DFT results

A (100)-oriented surface of Ca4PSbO (I4mm, #107) (t_film = 4.5 Å) was studied in GGA-PBEsol, where its CBM depth below vacuum equals 1.62 eV. A (11-20)-oriented surface of Ba2HF3 (R3m, #160) (t_film = 4.4 Å) was studied in PBE0@PBE, where its CBM depth below vacuum equals 0.44 eV. Within AM05, a (311)-oriented surface of gray tin (Sn) (12.0 Å thick hydrogen-passivated film) is found to have a CBM depth below vacuum of 4.16 eV. Experimentally, MgO (rocksalt, Fm-3m) has an electron affinity of 0.85 eV (300 K). Within GGA-PBEsol, a (0001)-oriented surface of h-MgO (P6_3/mmc, #194) (t_film = 12.7 Å) is found to have a CBM depth below vacuum of 2.30 eV. In experiments on AgCl (Fm-3m), the electron affinity is 3 eV. A (110)-oriented surface of NaCl-type AgCl (t_film = 21.2 Å) was studied in PW91, where its CBM depth below vacuum equals 4.61 eV. Experimentally, ZnS (cubic, F-43m) has an electron affinity of 3.9 eV (298 K). A (10-10)-oriented surface of wurtzite ZnS (P6_3mc, #186) (t_film = 10.0 Å) was studied in PBEsol+D3(BJ), where its CBM depth below vacuum equals 3.86 eV. An atomically thin sheet of brucite (MgH2O2) (N = 3 layers) was studied in PBE+rVV10L, where its CBM depth below vacuum equals 1.13 eV. A (11-20)-oriented surface of LuYLa2O6 (P3m1, #156) (t_film = 7.6 Å) was studied in GGA-PBEsol, where its CBM depth below vacuum equals 1.31 eV. Within PBE+D3(BJ), an atomically thin sheet of ordered Ge0.5Si0.5CrTe3 (R3, #146) (1L) is found to have a CBM depth below vacuum of 4.52 eV. Within GGA-PBE, a (11-20)-oriented surface of AlBN2 (P3m1, #156) (t_film = 4.3 Å) is found to have a CBM depth below vacuum of 3.08 eV. Within GGA-PBEsol, the (100) surface of BaH2 (Pnma) (13.3 Å film) is found to have a CBM depth below vacuum of 2.05 eV. Within DFT-LDA, an atomically thin sheet of InS (P6_3/mmc, #194) (N = 2 layers) is found to have a CBM depth below vacuum of 5.09 eV. Within HSE, an atomically thin sheet of ordered GaTe0.25Se0.25S0.5 is found to have a CBM depth below vacuum of 3.42 eV. The O_As defect in a sheet of BAs (1 out of 16) was studied in GGA-PBE, where its CBM depth below vacuum equals 4.05 eV. Within HSE06@PBE, a (11-20)-oriented surface of ordered Cd0.5Zn0.5Se (P3m1, #156) (t_film = 12.4 Å) is found to have a CBM depth below vacuum of 4.01 eV. The (11-20) surface of GeSi5 (P3m1) (5.8 Å film, hydrogen-capped) was studied in GGA-PBE, where its CBM depth below vacuum equals 3.28 eV. When ZnSe (F-43m) is measured, the electron affinity is 4.09 eV (approximate value). Within DFT-LDA, a (10-10)-oriented surface of hexagonal ZnSe (t_film = 10.3 Å) is found to have a CBM depth below vacuum of 4.06 eV. A (001)-oriented surface of rocksalt KF (t_film = 5.4 Å) was studied in PBE0@PBE, where its CBM depth below vacuum equals 0.47 eV. The (11-20) surface of Ga2AlAs3 (P3m1) (8.1 Å film) was studied in PBE+D4, where its CBM depth below vacuum equals 3.83 eV. Within HSE06+D3(BJ), a (11-20)-oriented surface of ordered In0.25Ga0.25Al0.5P (R3m, #160) (t_film = 3.9 Å) is found to have a CBM depth below vacuum of 3.50 eV. Within GGA-PBEsol, an atomically thin sheet of Al3BN4 is found to have a CBM depth below vacuum of 2.46 eV. In the lab, SiO2 (phase not stated) shows an electron affinity of 0.9 eV. Within GGA-PBE, a (001)-oriented surface of stishovite (SiO2) (P4_2/mnm, #136) (t_film = 8.1 Å) is found to have a CBM depth below vacuum of 4.15 eV. Within GGA-PBEsol, a (100)-oriented surface of GeSc2Te4 (I-4m2, #119) (t_film = 11.7 Å) is found to have a CBM depth below vacuum of 4.40 eV. Within r2SCAN+D3(BJ), a (001)-oriented surface of rocksalt LiCl (t_film = 7.7 Å) is found to have a CBM depth below vacuum of 0.64 eV.